Computed values

Crystal & Symmetry & Functional & Computed Kane energy E$_P$ of the lowest direct interband transition [eV] \\
\hline
Cd2(O2)F2 & P21/c & r2SCAN & 0.00 \\
MgTiCl6 & R3 & r2SCAN+rVV10 & 0.33 \\
distorted perovskite SrHfS$_3$ & - & r2SCAN & 0.00 \\
orthorhombic K$_2$S$_3$ & Cmc2$_1$ & r2SCAN+rVV10 & 0.17 \\